DFT results

A surface Ru atom (bonded to 9 Ru, and to C of the adsorbate; 0.1 Å above the adsorbate-free surface's top heavy atom) beside the adsorbed product of the step Cu(acac)2 → Cu(acac)* + acac* on clean Ru(0001) (coverage = 0.99/nm2) was studied in PBEsol ΔSCF on r2SCAN+rVV10 geometries (remark: its lab check passed, but had no case like this; the product may have lower forms), where its core-level Ru 3d5/2 binding energy (from the Fermi level, calibrated to one measured line) equals 279.76 eV and its core-level Ru 3d5/2 binding-energy shift (relative to the substrate's own line) equals -0.23 eV.